Calculated properties

According to optB88-vdW//rev-vdW-DF2, HI on the (111) face of rhodium precovered by N,N′-dimethylacetamidinate at 2.5 per nm² (1.57 nm² cell, Me-amd: N,N'-dimethylacetamidinate) (remark: the same calculation in rev-vdW-DF2 missed its lab check on clean surfaces) has an adsorption energy ΔE_ads (exothermic negative) of -0.77 eV. According to HSE06-D3//r²SCAN+rVV10, Si(OEt)4 adsorbed on hydroxylated wurtzite ZnO(0001), with 5.6 bridging OH per nm² (coverage 0.92 per nm², intact) (remark: not checked against measurements; the slab has an unscreened polarization field; a bond of the surface opens) has an adsorbate binding energy Eb (more negative = stronger binding) of -2.19 eV.